First-principles data

NaLiTaNbO6 in R3 by rSCAN (remark: doubtful: it includes the strain energy of another functional's geometry) → energy of mixing ΔE_mix (reference states: NaLiTa₂O₆ and NaLiNb₂O₆, both in space group R3) 1.861 meV per atom